formula	space group	functional	volume per atom [Å³ per atom]
Ti2VH6	I4/mmm	DFT-PBE	7
Re6CoB2	Pbcn	DFT (r2SCAN)	12
ZnHf(BO3)2	P-31c	DFT-PBE	10
Li5PbSn	R3m	DFT (r2SCAN)	19
RbGa3	I-4m2	DFT-PBE	26
cubic SrFeO3	-	r2SCAN+U	11